DFT results

We ran MACE-MPA-0 (machine-learned potential) on Cd2YSbO6 (space group R3) and found that its E_form is -2.01 eV atom⁻¹.

We ran DFT (LDA) on MgTiCuZn (space group F-43m) (biaxially strained by +1% in the (110) plane) and found that its mean atomic volume is 14.7 A^3/atom.

We ran HSE12s on SrNiSiGe2 (space group Fmm2) and found that its density of states N(E) averaged over approximately EF ± 0.4 eV is 0.274 states/eV per atom and its excess enthalpy over a mechanical mixture of I4mm SrNiSi3 and I4mm SrNiGe3 is 14.72 meV per atom.

We ran hybrid DFT (HSE06) on InAuNiSn (space group P3m1) (biaxially strained by +0.75% in the (11-20) plane) and found that its mean atomic volume is 19.7 A^3/atom.